DFT results

r²SCAN run on BaCe2CoS5 [I4/mcm], at 300 K finished: a-axis lattice thermal conductivity = 1.1 W m⁻¹ K⁻¹, lattice thermal conductivity along the b axis = 1.1 W m⁻¹ K⁻¹, c-axis phonon thermal conductivity kph = 1.1 W m⁻¹ K⁻¹
r2SCAN+rVV10 run on laitakarite (Bi4Se3) [R-3m], at 300 K (remark: metallic, and in good metals electrons carry most of the heat; the lattice part leaves out scattering by electrons, so may be too high) finished: lattice contribution to the thermal conductivity = 1.5 W m⁻¹ K⁻¹, phonon thermal conductivity of the isotopically pure crystal = 1.5 W m⁻¹ K⁻¹, κ_lat (grain size 100 nm) = 1.2 W m⁻¹ K⁻¹, thermal diffusivity α (lattice only) = 1.2 mm²/s, ρc_v = 1.33 MJ/(m³ K), heat-capacity-weighted anharmonic phonon linewidth as a percentage of frequency = 3.2
r2SCAN+rVV10 run on In₃AsP₂ [Cc, no. 9], at 600 K finished: lattice contribution to the thermal conductivity = 12 W m⁻¹ K⁻¹, phonon thermal conductivity of the isotopically pure crystal = 12 W m⁻¹ K⁻¹, κ_lat (grain size 100 nm) = 4.4 W m⁻¹ K⁻¹, thermal diffusivity α (lattice only) = 7.9 mm²/s, ρc_v = 1.54 MJ/(m³ K), heat-capacity-weighted anharmonic phonon linewidth as a percentage of frequency = 1.7
r²SCAN run on Lu₁₅ScO₂₄ [C2, no. 5], at 600 K finished: a-axis lattice thermal conductivity = 4.9 W m⁻¹ K⁻¹, lattice thermal conductivity along the b axis = 5.1 W m⁻¹ K⁻¹, c-axis phonon thermal conductivity kph = 5.2 W m⁻¹ K⁻¹
r2SCAN+U run on MgMnGa2O6 [R3], at 600 K finished: lattice contribution to the thermal conductivity = 5.5 W m⁻¹ K⁻¹, phonon thermal conductivity of the isotopically pure crystal = 5.6 W m⁻¹ K⁻¹, κ_lat (grain size 100 nm) = 4.0 W m⁻¹ K⁻¹, thermal diffusivity α (lattice only) = 1.4 mm²/s, ρc_v = 3.93 MJ/(m³ K), heat-capacity-weighted anharmonic phonon linewidth as a percentage of frequency = 3.3
r²SCAN run on Tb2SiO4Se [Pbcm], at 300 K finished: lattice contribution to the thermal conductivity = 2.9 W m⁻¹ K⁻¹, phonon thermal conductivity of the isotopically pure crystal = 2.9 W m⁻¹ K⁻¹, κ_lat (grain size 100 nm) = 2.2 W m⁻¹ K⁻¹, thermal diffusivity α (lattice only) = 1.3 mm²/s, ρc_v = 2.21 MJ/(m³ K), heat-capacity-weighted anharmonic phonon linewidth as a percentage of frequency = 1.7
r²SCAN run on AlSnO₃ [P3̄1m, no. 162], at 600 K finished: lattice contribution to the thermal conductivity = 9.5 W m⁻¹ K⁻¹, phonon thermal conductivity of the isotopically pure crystal = 9.6 W m⁻¹ K⁻¹, κ_lat (grain size 100 nm) = 5.4 W m⁻¹ K⁻¹, thermal diffusivity α (lattice only) = 3.5 mm²/s, ρc_v = 2.71 MJ/(m³ K), heat-capacity-weighted anharmonic phonon linewidth as a percentage of frequency = 2.4
r²SCAN run on SrMnRhO6 [P312], at 300 K finished: a-axis lattice thermal conductivity = 7.7 W m⁻¹ K⁻¹, lattice thermal conductivity along the b axis = 7.7 W m⁻¹ K⁻¹, c-axis phonon thermal conductivity kph = 3.8 W m⁻¹ K⁻¹
r²SCAN run on CuMg₂InS₄ [I4̄2m, no. 121], at 600 K finished: lattice contribution to the thermal conductivity = 3.6 W m⁻¹ K⁻¹, phonon thermal conductivity of the isotopically pure crystal = 3.6 W m⁻¹ K⁻¹, κ_lat (grain size 100 nm) = 2.3 W m⁻¹ K⁻¹, thermal diffusivity α (lattice only) = 2.0 mm²/s, ρc_v = 1.83 MJ/(m³ K), heat-capacity-weighted anharmonic phonon linewidth as a percentage of frequency = 5.6
r²SCAN run on BaGe(AsO₄)₂ [C2/m, no. 12], at 300 K finished: a-axis lattice thermal conductivity = 2.2 W m⁻¹ K⁻¹, lattice thermal conductivity along the b axis = 3.7 W m⁻¹ K⁻¹, c-axis phonon thermal conductivity kph = 1.8 W m⁻¹ K⁻¹
r²SCAN run on Zn2Sc2O5 [R3m], at 300 K finished: a-axis lattice thermal conductivity = 12 W m⁻¹ K⁻¹, lattice thermal conductivity along the b axis = 12 W m⁻¹ K⁻¹, c-axis phonon thermal conductivity kph = 8.1 W m⁻¹ K⁻¹
r²SCAN run on YBi(PO₄)₂ [I4̄m2, no. 119], at 300 K finished: lattice contribution to the thermal conductivity = 7.1 W m⁻¹ K⁻¹, phonon thermal conductivity of the isotopically pure crystal = 7.1 W m⁻¹ K⁻¹, κ_lat (grain size 100 nm) = 4.8 W m⁻¹ K⁻¹, thermal diffusivity α (lattice only) = 3.2 mm²/s, ρc_v = 2.24 MJ/(m³ K), heat-capacity-weighted anharmonic phonon linewidth as a percentage of frequency = 1.4